{"compound": "NpSe3", "space_group": "P21/m", "system": "sheet, 1 layer", "method": "r2SCAN+D3(BJ)", "net magnetization [μ_B/atom]": 0.8}
{"compound": "TiCr2Te6", "space_group": "C2/m", "method": "HISS", "net magnetization [μ_B/atom]": 0.6}
{"compound": "Mn₃SnC", "space_group": "#63", "observed": "Mn3SnC (perovskite, Pm-3m): saturation moment per atom 0.42 μB (ferromagnetic, per Mn atom)", "method": "BEEF-vdW", "net magnetization [μ_B/atom]": 1.4}
{"compound": "Ta₇Fe₆", "space_group": "#166", "system": "(101̄1) surface plane, 8.4 Å thin film", "method": "DFT-r2SCAN", "net magnetization [μ_B/atom]": 1.0}
{"compound": "U2PtC2", "space_group": "I4/mmm", "method": "DFT (LDA)", "net magnetization [μ_B/atom]": 0.4}
{"compound": "AcCuTeO₆", "space_group": "#149", "method": "DFT-r2SCAN", "net magnetization [μ_B/atom]": 0.2}
{"compound": "Ni₂PtF₈", "system": "(001)-cut slab, ca. 8 Å thick, in the ordered crystal's own setting, outermost F sites occupied by Cl", "method": "EV93", "net magnetization [μ_B/atom]": 0.4}
{"compound": "TiMnRh₂", "space_group": "#123", "system": "(110) surface plane, 4.3 Å thin film", "method": "DFT-HSE06", "net magnetization [μ_B/atom]": 1.1}
{"compound": "HfFe₂Ni₃", "space_group": "#44", "method": "HSE12s", "remark": "doubtful: the cell isn't fully relaxed", "net magnetization [μ_B/atom]": 1.4}
{"compound": "VPd₅Cu₄", "space_group": "#123", "method": "DFT-HSE06", "net magnetization [μ_B/atom]": 0.3}
{"compound": "La₄Ce₂CoSn₂", "space_group": "#38", "method": "mBEEF", "net magnetization [μ_B/atom]": 0.5}
{"compound": "Co₄Ni₂Zn₂C", "space_group": "#123", "method": "DFT-PBEsol", "net magnetization [μ_B/atom]": 0.4}
{"compound": "perovskite InCrO₃", "system": "(001) surface plane, 7.7 Å thin film", "method": "HLE17", "remark": "not the ground state", "net magnetization [μ_B/atom]": 0.6}
{"compound": "ScGa2CrO6", "space_group": "R3", "method": "B3PW91", "net magnetization [μ_B/atom]": 0.3}
{"compound": "HoPd₂Si₂", "space_group": "#139", "method": "HSE12", "net magnetization [μ_B/atom]": 0.8}
{"compound": "Co3Pd3Ni", "space_group": "R3m", "system": "(11-20) surface, 6.5 Å film", "method": "vdW-DF2", "net magnetization [μ_B/atom]": 1.0}
{"compound": "Mn3Ga2Al", "space_group": "Cmmm", "system": "(100) surface, 3.8 Å film", "method": "DFT-HSE06", "net magnetization [μ_B/atom]": 2.0}
{"compound": "Mn₂TiS₄", "space_group": "#12", "system": "(010) surface plane, 4.9 Å thin film", "method": "DFT-PBEsol", "net magnetization [μ_B/atom]": 0.8}
{"compound": "WMnNi2", "space_group": "I4/mmm", "system": "(100) surface, 5.3 Å film", "method": "DFT-PBEsol", "net magnetization [μ_B/atom]": 0.7}
{"compound": "BaSrFe₄Se₈", "space_group": "#83", "method": "DFT-HSE06", "remark": "not the ground state", "net magnetization [μ_B/atom]": 0.9}
{"compound": "VIr₂Te₆", "space_group": "#12", "method": "N12", "net magnetization [μ_B/atom]": 0.2}
{"compound": "FePd₆Zn₅", "space_group": "#12", "system": "(100) surface plane, 6.5 Å thin film", "method": "DFT-PBEsol", "net magnetization [μ_B/atom]": 0.3}
{"compound": "Mn₃Fe₂Co₂", "space_group": "#166", "system": "(112̄0) surface plane, 6.1 Å thin film", "method": "DFT-PBEsol", "remark": "doubtful", "net magnetization [μ_B/atom]": 0.4}
{"compound": "PrCu9Cd2", "space_group": "P4/mbm", "system": "(100) surface, 8.3 Å film", "method": "vdW-DF2", "net magnetization [μ_B/atom]": 0.2}